PBEsol (partly with r²SCAN force constants) + T-matrix and Boltzmann transport predicts that B_P in zinc-blende InP (charge -2, defect conc. 1E20 cm-3, w/o free-carrier scattering) (remark: the same calculation in r2SCAN missed its lab check on dopants that give free carriers; the defect's scattering is probably a little low) has a LTC at 300 K with the defect modelled solely by changes in interatomic force constants of 30.9 W/(m K).
ωB97X-D3(BJ) gives the reactant complex of the gas-phase reaction Hf(CH3O)3Cp + Si(OH)(NH2)3 → Hf(OSi(NH2)3)(CH3O)3 + CpH (singlet; second reactant: a molecular model of a silanol on nitride; surface modeled: silicon nitride) an entropy relative to the separated reactants at 298 K and 1 bar of -235.9 J/(mol K), a r(Hf-N) for the shorter additional inter-reactant bond of 2.45 Å, a Hf-N Mayer bond index for the shorter of the additional bonds between the reactant fragments of 0.36, a d(Hf–N) of the longer extra bond linking the two reactants of 2.48 Å, a MBO(Hf–N) for the longer additional inter-reactant bond of 0.34 and a total Hirshfeld charge of the reactant 1 fragment of -0.26 e.
rev-vdW-DF2//r²SCAN+rVV10 predicts that the reaction HfI4 → HfI3* + I* at a full inhibitor layer of 3-hexyne (bound by hexyne → C6H9* + ½ H2; 3.4 per nm²), less one molecule per cell, on bare W(110) slab (surface cell area 1.48 nm²) (remark: not checked against measurements) has a reaction energy before product desorption, relative to the separated reactants of -2.15 eV.
r²SCAN on r²SCAN+rVV10 geometries gives one HCl molecule in phosphosilicate glass (P/Si molar ratio 0.125, simulated as Si₃₂P₄O₇₄) (lowest-energy solute site in one amorphous cell, centred 2.96 Å from the nearest atom of the solute-free host, minimum solute–host separation r(H–O) = 1.76 Å) (remark: not checked against measurements; the glass is a bond-switching model; for the intact gas, which may also react with the glass) a dissolution energy (referenced to the free gas, negative if favorable) of -0.25 eV.
r²SCAN+rVV10 gives Y-doped wurtzite Ga₀.₇₅Sc₀.₂₅N with Y on 4.17% of cation sites (fully relaxed, single Ga₃₄Sc₁₂Y₂N₄₈ SQS) (remark: this method missed its lab check) a high-frequency dielectric constant perpendicular to the c axis of 5.76 and an ε_∞ parallel to c of 5.88.
HSE predicts that O at an interstitial site in low-density amorphous InGaZnO₄, ρ = 5.24 g cm⁻³ (peroxide site, distances for charge 0: r(In–O_a) = 2.14, 2.15 Å, r(Zn–O_b) = 2.04 Å, r(In–O_b) = 2.28 Å, E_C − E_F = 0, ref. ½O₂) (remark: a learned potential made the glass; not checked against measurements, and a related check on crystals missed; a single hole may be bound too weakly; one site in one model) has a formation energy in charge state -1 of 0.25 eV.
r²SCAN+rVV10 predicts that one NH3 molecule in low-density non-crystalline SiO₂ (remark: not checked against measurements; the glass is a bond-switching model; in some cells the top is approximate, as no saddle converged, or what the saddle joins is unconfirmed, or a lower path may be missing, or one of the path's saddles is unconfirmed, so the barrier may be too low) has a median activation energy of permeability for 5 model cells (peak of the lowest-barrier path across the glass, gas-phase reference) of -0.17 eV, an activation energy for permeation with ZPE correction (peak of the most favourable route through the glass, measured from the free gas, median across 5 cells) of -0.10 eV, an activation energy for diffusion, from the most stable site to the top of the easiest path through the glass (median of 5 cells) of 0.65 eV and a diffusion barrier including zero-point energy, from the lowest-energy site to the top of the easiest path through the glass (median over 5 cells) of 0.55 eV.
scalar-relativistic r²SCAN predicts that an isolated neutral K–Xe atom pair (lowest-lying state found, measured from the free-atom dissociation limit) (remark: not checked against measurements) has an E_int at R = 0.25 Å of 10513.1 eV, an E_int at R = 0.3 Å of 6869.4 eV, an E_int at R = 0.35 Å of 4637.3 eV, an E_int at R = 0.4 Å of 3264.1 eV, an E_int at R = 0.45 Å of 2382.5 eV and an E_int at R = 0.5 Å of 1790.2 eV.
a collision-limit estimate on r²SCAN-D4//PBE0-D3(BJ) predicts that the gas-phase reaction AlCl2(OtBu) → AlCl(OtBu) + Cl (remark: not checked against measurements) has an upper-bound log10 k(p→∞) at 200 °C, with k in s⁻¹ of -36.0, an upper-bound log10 k(p→∞) at 300 °C, with k in s⁻¹ of -26.8 and an upper-bound log10 k(p→∞) at 400 °C, with k in s⁻¹ of -20.3.
HSE predicts that Na on C's site in 3C-SiC (F-43m) (charge +3, Na relaxed off the site) (remark: from a small supercell, whose images affect the defect strongly; rough, as an atom is too loosely held to be harmonic) has a longitudinal force constant between Na and each of the 3 nearest Si atoms neighboring it or its starting site of 8.1 eV/Å², a longitudinal force constant between Na and each of the 3 nearest C atoms neighboring it or its starting site of 2.6 eV/Å² and a longitudinal spring constant between sodium and its 4th nearest silicon atom among the neighbors of its relaxed and initial positions of 1.8 eV/Å².
rev-vdW-DF2//r²SCAN+rVV10 predicts that the reaction Mo(MeCp)(CO)2(NO) → Mo(CO)2(NO)* + MeCp* (Mo(MeCp)(CO)2(NO) = dicarbonyl(methylcyclopentadienyl)(nitrosyl)molybdenum) on Cu₂O(100) with 5.6 bridging OH/nm² (model of native copper oxide) (surface cell area 1.43 nm²) (remark: r2SCAN+rVV10 missed its lab check on barriers) has a barrier height measured from the adsorbed state of 1.93 eV and an E_TS relative to the separated reactants of 1.21 eV.
HSE gives Er-doped wurtzite AlN with Er on 4.17% of cation sites (fully relaxed, single Al₄₆Er₂N₄₈ SQS) (remark: not checked against measurements) a lattice parameter a of 3.133 Å and a cell length c of 4.997 Å.